DFT results

| Compound | Space group | Theory | Result |
|---|---|---|---|
| MgNi$_2$AsO$_6$ | P1, #1 | r²SCAN+U | B/G ratio 1.99; longitudinal acoustic velocity 7.60 km s⁻¹; transverse speed of sound 4.17 km s⁻¹; average speed of sound 4.65 km s⁻¹; Debye temperature T$_D$ 651 K; glass limit of κ$_{lat}$ 2.0 W/(m·K) |
| PbO$_2$ (lead oxide) | I4/m, #87 | r²SCAN | hole eff. mass (ab plane) 14 m_0; m$_h$* along c 8.2 m_0 |
| Sc$_4$Ni$_2$Ga$_5$ intermetallic | P2/m, #10 | r²SCAN | hyperbolic bandwidth 0.00 eV; average interband contribution to Im(ε) in the 800–2500 nm range 44 |
| PdRh2Te6 | P-31m | r²SCAN+rVV10 | plasma frequency 4.71 eV; Fermi-surface rms average of v$_F$ 7.20 ×10⁵ m/s; product of resistivity and mean free path 17.5 ×10⁻¹⁶ Ω m²; lowest Drude plasma frequency 3.99 eV; maximum plasma energy ħω_p 5.03 eV; product of bulk resistivity and mean free path (ρ$_{0λ}$) along the optimal axis 15.5 ×10⁻¹⁶ Ω m² |
| MnPtZn$_2$ intermetallic | I4/mmm, #139 | r²SCAN | average Bader charge of Mn 0.80 e; average Bader charge of Pt -1.30 e; average Bader charge of Zn 0.25 e |
| CsLi$_2$BS$_3$ | Pnma, #62 | r²SCAN | stiffness matrix element C$_{44}$ 11.5 GPa; stiffness matrix element C$_{55}$ 17.7 GPa; stiffness matrix element C$_{66}$ 13.6 GPa |
| YCoIn$_4$Ga intermetallic | P4/mmm, #123 | r²SCAN | average interband contribution to Im(ε) in the 800–2500 nm range 33 |
| Sc4PtGaO | Cmcm | r²SCAN | average Bader charge of Sc 1.57 e; average Bader charge of Pt -2.64 e; average Bader charge of Ga -2.13 e; average Bader charge of O -1.51 e |